DFT results

## TiAu4 in C2/m, #12, Sn substitutional on Au, on 1 of 24 sublattice sites
HSE results
substitution energy E_sub: 1.24 eV